Q: What does r2SCAN+rVV10 give for monoclinic B3FH4Mg4O6 [P2, No. 3]?
A: The total (electronic + ionic) dielectric constant is 4.